Computed values

Q: What does LC-ωPBE give for tetragonal ClPrSe in P4/nmm (with the lattice vectors of PrTeCl)?
A: The calculated VBM–CBM gap is 6.46 eV.